r²SCAN+rVV10 on r²SCAN geometries predicts that the recoil ejection of TiCl from the surface of initially clean TiN(100) surface with Cl added to a coverage of 8.4 × 10¹⁴ cm⁻² (T = 0 K, supercell area 0.71 nm², outward normal recoil of the whole TiCl species, with its Ti atom 2.21 Å deeper than the topmost atom and 5 Ti–N bonds to the surface) (remark: not checked against measurements) has an energy cost of removing a neutral TiCl group with both fragment and surface held rigid of 8.42 eV.
r²SCAN+rVV10 on r²SCAN geometries gives the recoil ejection of AlBr from the surface of (111) surface of aluminum, initially bare, with 4.8 bromine atoms added per square nanometer (kick along the outward normal to the group AlBr as a whole with ligands that it shared with its neighbours, which has 7 Al-Al and 1 Br-Al bonds to the surface and whose Al lies 3.38 Å below the highest atom, 0.83 nm² cell at 0 K) (remark: the same calculation in r2SCAN missed its lab check on differences between elements' cohesive energies) an energy cost of removing a neutral AlBr group with both fragment and surface held rigid of 3.17 eV.
PBEsol on r²SCAN geometries gives the recoil ejection of HfBr2 from the surface of m-HfO₂(1̄11) surface, modified from bare by replacing O with 2 Br (3.1 nm⁻²) (whole-group outward normal kick of HfBr₂ (shared ligands counted), surface bonds 4 Hf-O + 3 Br-Hf, Hf depth 2.50 Å below the highest atom, 1.31 nm² cell at 0 K) (remark: not checked against measurements) an energy cost of removing a neutral HfBr₂ group with both fragment and surface held rigid of 18.70 eV.
RPBE on r²SCAN geometries gives the recoil ejection of GeBr from the surface of bromine-modified germanium (100) (starting surface: clean, p(2×2) asymmetric dimers, amount added: 6.3 atoms/nm²) (whole GeBr group kicked along the outward surface normal, 3 Ge–Ge bonds to the surface, group's Ge atom 2.18 Å below the topmost atom, 1.28 nm² cell, 0 K) (remark: the same calculation in r2SCAN missed its lab check on differences between elements' cohesive energies) an energy cost of removing a neutral GeBr group with both fragment and surface held rigid of 3.62 eV.
r²SCAN+rVV10 on r²SCAN geometries gives the recoil ejection of MoCl from the surface of (110) surface of molybdenum, initially bare, with 7.2 chlorine atoms added per square nanometer (collective kick of the MoCl unit (shared ligands in) along the surface normal, outward, 10 Mo–Mo, 1 Mo–Cl and 2 Cl–Mo bonds to the surface, Mo at −1.90 Å relative to the highest atom, 0.84 nm² cell, 0 K) (remark: the same calculation in r2SCAN missed its lab check on differences between elements' cohesive energies) an energy cost of removing a neutral MoCl group with both fragment and surface held rigid of 8.76 eV.
HSE06 on r²SCAN geometries predicts that the recoil ejection of H from the surface of Si₀.₅Ge₀.₅(100)-(2×1):H surface (initially one H per dimer atom) with HF added at a coverage of 1.6 nm⁻² (T = 0 K, cell area A = 1.22 nm², outward recoil ⊥ surface, outermost H bound to 1 surface Ge) (remark: not checked against measurements) has a neutral H removal energy at frozen geometry of 3.15 eV.